DFT results

Sn₄Cd₂Te₅S (Cmmm, #65) | DFT (LDA) | mean density of states in a window of roughly ±0.4 eV centred on E_F 0.205 states/eV per atom
NbPd₁₄Ag (P4/mmm, #123) | vdW-DF | mean density of states in a window of roughly ±0.4 eV centred on E_F 1.062 states/eV per atom